Task: estimate the r2SCAN+rVV10 result for C4H4BaO6 (space group P21/c).
Answer: n-type DOS effective mass 6.1 m_e, effective density of states in the conduction band at room temperature 3.8e+20 per cm³, E_CB2 − E_CB1 0.00 eV, m_h* 3.7 m_e, density of states effective mass of holes 6.9 m_e and effective density of states in the valence band at room temperature 4.5e+20 per cm³